Formula  Symmetry  Method  Result
Ga₈PtPd₂  C2/m, no. 12  r2SCAN  volume-normalized absorption cross section of a small nanosphere in water (400–700 nm) 12 μm²/μm³; volume-normalized absorption cross section of a small nanosphere in water (700–1350 nm) 3.0 μm²/μm³
Rh₂YB₂C  I4/mmm, no. 139  r2SCAN  yttrium electric field gradient (Vzz) -0.22 ×10²¹ V/m²; η of the EFG at Y 0.00; rhodium electric field gradient (Vzz) 12.5 ×10²¹ V/m²; η of the EFG at Rh 0.00; boron electric field gradient (Vzz) -1.47 ×10²¹ V/m²; η of the EFG at B 0.00
Zn₃Ni₂Sc₂  C2/m, no. 12  r2SCAN  Drude plasma energy ħΩ_p 4.19 eV; vF,rms 4.47 ×10⁵ m/s; ρ0 × λ 13.4 ×10⁻¹⁶ Ω m²; lowest plasma frequency ωp 3.35 eV; Drude plasma energy (maximum over directions) 5.03 eV; ρλ along the most favorable axis 9.84 ×10⁻¹⁶ Ω m²
WV₃Li₂N₆  C2/m, no. 12  HSE06  max. abs. magnetic moment per V atom (within atomic spheres) 1.04 Bohr magnetons